First-principles data

Within GGA-PBEsol, Hf4InC2Sb (space group P-6m2) is found to have a theoretical VBM–CBM gap of 0.00 eV.
Within r2SCAN50, SbAlCl₆ (space group No. 12) (+0.5% (010) biaxial strain) is found to have a theoretical VBM–CBM gap of 7.11 eV.
SiO2 (space group P6222) (+1.2% uniaxial strain along [0001]) was studied in GW (G0W0@PBE), where its theoretical VBM–CBM gap equals 8.71 eV. Experiment gives unstrained SiO2 (α-quartz, P3121) a band gap of 8.9 eV.
Within GGA-PBEsol, Ti₄CoNi₃ (space group No. 2) (P1̄-type order, 50% pairs of dissimilar atoms) is found to have a theoretical VBM–CBM gap of 0.00 eV.